First-principles data

| Compound | Space group | System | Theory | Remark | Result |
|---|---|---|---|---|---|
| amorphous InGaZnO4 | - | - | HSE06 | a learned potential made the glass; not checked against measurements | mean electron effective mass 0.261 m_e |
| an O vacancy with added NH near the interface of amorphous HfO2 on amorphous InGaZn4O7 | - | 0.2 Å into the amorphous HfO2 from interface 1 | HSE06 | one site in one model | net spin moment (charge state 0) 0.00 μB |
| hexafluoroacetylacetone (enol) adsorbed on TiN(111), with a full layer of O in the places of the next N | - | coverage 1.08 per nm², intact | r2SCAN+rVV10 | not checked against measurements; an idealized termination; a bond of the surface opens | adsorption energy (negative if bound) -0.99 eV |
| Sc vacancy on Al/Sc-terminated C15 Al2Sc(110) | - | ideal cut, lowest-energy termination | PBEsol + transition-state theory with r2SCAN vibrations | the same calculation in r2SCAN missed its lab check on pure metals' adatoms; this ideal face wouldn't be stable in equilibrium | log10 of the defect's own diffusion coefficient in cm²/s at 300 °C (along [-110]) -10.9; log10 of the surface mass-transport diffusivity δD in cm³/s at 100 °C (along [-110], stoichiometric crystal) -30.7; log10 of the surface mass-transport diffusivity δD in cm³/s at 300 °C (along [-110], stoichiometric crystal) -23.3; log10 of the surface mass-transport diffusivity δD in cm³/s at 400 °C (along [-110], stoichiometric crystal) -21.2 |
| gas-phase dissociative electron attachment e⁻ + nPrSH → C2H5⁻ + CH2SH | - | parent molecule: 1-propanethiol | ωB97M-V//ωB97X-D3(BJ) | not checked against measurements | thermochemical threshold energy at 0 K 3.73 eV |
| SiH3 adsorbed on hydroxylated m-HfO2(-111), 2.3 terminal + 2.3 bridging OH nm⁻² | - | coverage 0.76 per nm², intact | r2SCAN+rVV10 | not checked against measurements | adsorption energy (negative if bound) -1.06 eV |
| gas-phase reaction SnMe3(OiPr) → SnHMe3 + Me2CO | - | - | ωB97M(2)//PBE0-D3(BJ) | not checked against measurements | reaction enthalpy at 298 K 83.0 kJ/mol |
| rocksalt-structured AlN with substitutional Lu at a cation fraction of 25% | - | stress-free, one quasi-random Al36Lu12N48 cell | r2SCAN | not checked against measurements | lattice constant a 4.267 Å |
| diamond cubic Si | Fd-3m | C in an interstitial position complexed with N in an interstitial position, charge 0, spin 1/2, about Cs symmetry | HSE06 | - | net spin on all the C atoms 0.57 electrons; net spin on all the N atoms 0.00 electrons; net spin on all the Si atoms 0.44 electrons |
| TiCpCl3 adsorbed on Al-terminated γ-TiAl(110) | - | - | detailed balance with unit sticking on r2SCAN+rVV10//rev-vdW-DF2 | the same calculation in rev-vdW-DF2 missed its lab check on binding energies; the energy of spin polarization is rev-vdW-DF2's; the slab's lower magnetic state isn't used | log10 of the desorption rate constant in s⁻¹ (200 °C) 7.8; log10 of the desorption rate constant in s⁻¹ (300 °C) 9.3; log10 of the desorption rate constant in s⁻¹ (400 °C) 10.3 |
| OH-terminated 4H-SiC(0001) (one OH per surface Si atom) | - | reaction O-H* + SiMe3(NMe2) → O-SiMe3* + HNMe2 (SiMe3(NMe2) = (dimethylamino)trimethylsilane), 0.98 nm² cell, gas at 10 Pa | transition-state theory on ωB97M-V//r2SCAN+rVV10 | r2SCAN+rVV10 missed its lab check on sticking probabilities; a higher saddle may lie on the way; on the hexagonally stacked one of this polytype's two terraces | log10 of the net rate per site in s⁻¹, ignoring competing reactions (150 °C) -18.3; log10 of the net rate per site in s⁻¹, ignoring competing reactions (250 °C) -15.8; log10 of the net rate per site in s⁻¹, ignoring competing reactions (350 °C) -14.1; log10 of the net rate per site in s⁻¹, ignoring competing reactions (450 °C) -12.8 |
| TaCl5 adsorbed on the clean W(110) surface | - | coverage 0.88 per nm², reacted: split into TaCl4 (on W) and Cl (on W), 1 Ta-Cl bond opened | r2SCAN+rVV10 | this method missed its lab check; other products may be lower | reactive adsorption energy from the gas (negative if exothermic) -5.52 eV |
| Ru(0001), with a full layer of H in fcc hollows versus amorphous SiO2 with 4.1 OH per nm² | - | initial uptake of MoCl5 after the inhibitor (dimethylamino)trimethylsilane (100 Pa; a layer with a one-molecule gap in each cell wherever it stays), precursor at 10 Pa | transition-state theory on optB88-vdW//r2SCAN+rVV10 (no better than guessing on published processes) | r2SCAN+rVV10 missed its lab check on sticking probabilities; first steps on ideal surfaces, not a film's selectivity; one patch of a glass that a learned potential made; the limits are for a further step that takes 1 s or no time; the slab has a lower form; this approach missed its lab check on selectivity | lower limit of log10 of the uptake rate on H-covered Ru over that on SiO2 (250 °C) -4.4; upper limit of log10 of the uptake rate on H-covered Ru over that on SiO2 (250 °C) 3.0 |
| BPSG (Si28B6P4O75 model, Si:B:P = 14:3:2) | - | reaction Si-O + HF → Si-F + H-O of one molecule with one Si-O bond, mean over 3 typical bonds | PBE0-D3(BJ) on r2SCAN+rVV10 geometries | the same calculation in r2SCAN+rVV10 missed its lab check on reaction energies; the glass is a bond-switching model | reaction energy (from the free gas and the empty glass, negative if favourable) 0.09 eV |
| alpha-quartz SiO2 | - | C atom occupying a Si lattice site complexed with an O vacancy defect, charge -2, atom: O with 1 C at 1.45 Å and 1 Si at 1.61 Å, 1.3 Å from the defect | HSE06 ΔSCF on r2SCAN geometries | such values missed their lab check | core-level O 1s binding-energy shift (relative to the perfect crystal) -2.52 eV |
| surface reaction between Al(CH3)3* and MoCl5* giving Al(CH3)3Cl* and MoCl4* on molybdenum (110) | - | - | optB88-vdW//rev-vdW-DF2 | this method puts whole depositions too far uphill; a pose with a barely broken bond is lower | reaction energy (each species adsorbed separately) -0.38 eV |